DFT results

- lautite (CuAsS), (010) slab, 5.6 Å film: RPBE electron affinity 3.83 eV
- HfSSe (space group Cm, monoclinic), ultrathin sheet, 2 layers: HSE06@PBE electron affinity 4.70 eV